First-principles data

[DFT-PBEsol] Cu3V (Pm-3m, #221): min. optical phonon freq. at Γ (imag. as negative) = 165.8 1/cm